First-principles data

Calculations on the reaction Si-N + HCl → Si-Cl + H-N of one molecule with one Si-N bond in Si<sub>2</sub>N<sub>2</sub>O glass (at one 1.87 Å bond picked for a low product, with the attacked Si bonded to 1 O and 3 N, and the leaving N to 3 Si at angles of 89° and 153° to the bond, in the product) with r²SCAN+rVV10 (remark: a learned potential made the glass) yield a distance from the attacked Si to the leaving N of 3.10 Å, a distance from the attacked Si to the molecule's Cl of 2.09 Å, a distance from the molecule's Cl to the transferred H of 3.29 Å and a distance from the leaving N to the transferred H of 1.01 Å.